Simulation summary

1. Nb8CN7 (#12): DFT-r2SCAN near-Fermi-level density of states (DOS, window half-width ≈ 0.4 eV) 0.266 states/eV per atom